Calculated properties

splitting of chemisorbed CH2CC into adsorbed CHCC and a hydrogen adatom on Al-terminated NiAl(100); RPBE//rev-vdW-DF2; activation barrier relative to the adsorbed reactant 1.38 eV
elementary step HCHO* → HCO* + H* on the Ir(111) surface precovered by 2.5 Me-amd nm⁻², 1.61 nm² cell, Me-amd: N,N'-dimethylacetamidinate; RPBE//rev-vdW-DF2; activation barrier relative to the adsorbed reactant 0.11 eV; reverse activation barrier from the separately adsorbed products 0.67 eV
reaction MoH2(EtCp)2* → MoH2(EtCp)* + (EtCp)* on Mo(110) precovered with 9.1 H per nm², surface cell area 1.75 nm²; RPBE//rev-vdW-DF2 (remark: an adsorbate's ring lies on the surface, and has nearly left its metal; only an estimate, as no saddle converged); activation barrier relative to the adsorbed reactant 0.45 eV
reaction Ru(CH3)Cp(CO)2* → Ru(CH2)Cp(CO)2* + H* on Ru(0001) precovered with 1.9 (Cp) per nm², surface cell area 1.59 nm²; optB88-vdW//rev-vdW-DF2 (remark: the same calculation in rev-vdW-DF2 missed its lab check on clean surfaces' barriers); activation barrier relative to the adsorbed reactant 0.67 eV; ETS − E(gas-phase reactant) -2.07 eV
reaction Rh(MeCp)(chd)* → Rh(cyclo[CH2CHCHCHCHCH])(MeCp)* + H* on Rh(111) precovered with 7.6 O per nm², 1.57 nm² cell, chd: 1,3-cyclohexadiene; rev-vdW-DF2 (remark: this method missed its lab check on clean surfaces' barriers; includes a transfer of charge that depends on the cell, and is probably overstated; the layer has a lower arrangement that the search missed; the layer rearranges into a higher form than its reference, and a lower one may exist; the search may have missed a lower arrangement of the layer); activation barrier relative to the adsorbed reactant 0.62 eV
reaction Co(tmeda)Cl2* → Co(CH3N(CH2)CH2CH2N(CH3)CH3)Cl2* + H* on Si-terminated CoSi2(111), tmeda: tetramethylethylenediamine; r²SCAN+rVV10//rev-vdW-DF2 (remark: the same calculation in rev-vdW-DF2 missed its lab check; the barrier may be far too high, as the path may not begin at the reactant's lowest pose); activation barrier relative to the adsorbed reactant 1.34 eV